Calculations on NaAgZnSnS4 (I-4, No. 82) with PET-OMat-S (machine-learned potential) yield a Hill shear modulus of 12.78 GPa, a VRH Young's modulus of 34.97 GPa, a max. Γ phonon freq. (computed cell) of 321.3 cm⁻¹, an Ag2ZnSnS4–Na2ZnSnS4 mixing energy (I-42m endmembers as reference) of -0.347 meV/atom and a νH of 0.368.